With rSCAN, we obtain for Ru$_{3}$Co$_{4}$Ni [Amm2] (using the Fe$_{3}$Co$_{4}$Ni cell parameters) a computed band gap of 0.0 eV.